Computed values

compound & symmetry & functional & mean atomic volume [Å³ per atom] \\
\hline
LaRhSb & Pnma & r²SCAN+rVV10 & 23.2 \\